{"formula": "HfO₂ (polar orthorhombic, No. 29) doped with Al and Nb on 6.25% and 6.25% of the cation sites respectively", "case": "epitaxially strained to the (001) plane of the polar phase at +2% biaxial strain, in its own lowest-energy orientation, single Hf₂₈Al₂Nb₂O₆₄ SQS", "xc": "LDA", "remark": "not checked against measurements", "energy relative to the monoclinic film [meV per formula unit]": 66.5}
{"formula": "polar orthorhombic (Pca21) ZrO2 with Al on 6.25% of the cation sites and Ta on 6.25% of the cation sites", "case": "clamped to the polar phase's (001) plane at +2% biaxial strain, in its own lowest orientation, one quasi-random Zr28Al2Ta2O64 cell", "xc": "r²SCAN", "remark": "not checked against measurements", "energy relative to the monoclinic film [meV per formula unit]": 59.0}
{"formula": "antipolar orthorhombic Pbca ZrO₂ with a gallium cation fraction of 12.5% and a compensating oxygen-vacancy concentration of 3.12% of O sites", "case": "epitaxially strained to the (001) plane of the polar phase at +2% biaxial strain, in its own lowest-energy orientation, single Zr₂₈Ga₄O₆₂ SQS", "xc": "LDA", "remark": "not checked against measurements", "energy relative to the monoclinic film [meV per formula unit]": 66.1}
{"formula": "antipolar orthorhombic Pbca ZrO₂ with a strontium cation fraction of 6.25% and a compensating oxygen-vacancy concentration of 3.12% of O sites", "case": "epitaxially strained to the (111) plane of the polar phase at +2% biaxial strain, in its own lowest-energy orientation, single Zr₃₀Sr₂O₆₂ SQS", "xc": "LDA", "remark": "not checked against measurements", "energy relative to the monoclinic film [meV per formula unit]": -26.9}